First-principles data

LDA predicts that Pt2PdMgN3F3 (Pm) (remark: doubtful: it includes the strain energy of another functional's geometry) has an energy relative to the composition-weighted average of MgPt3N3F3 and MgPd3N3F3 in their Pm forms of -58.09 meV/atom.